Computed values

| Formula | System | Functional | Remark | Lower limit of log10 of the uptake rate on oxidised Ru over that on SiO₂ at 250 °C | Upper limit of the common logarithm of the ratio of the uptake rate on oxidized ruthenium to that on SiO₂ at 250 °C |
|---|---|---|---|---|---|
| disordered RuO2 layer on Ru(0001), with 3.8 OH per nm² (a model of ruthenium's native oxide) versus amorphous SiO2 with 4.1 OH per nm² | initial uptake of MoCl5 after the inhibitor (dimethylamino)trimethylsilane (100 Pa; a full layer wherever it stays), precursor pressure at the surface 10 Pa | transition-state theory on optB88-vdW//r2SCAN+rVV10 (no better than guessing on published processes) | r2SCAN+rVV10 missed its lab check on sticking probabilities; first steps on ideal surfaces, not a film's selectivity; one patch of a glass that a learned potential made; the limits are for a further step that takes 1 s or no time; the slab has a lower form; this approach missed its lab check on selectivity; uptake on oxidised Ru may be too low | -2.0 | 4.2 |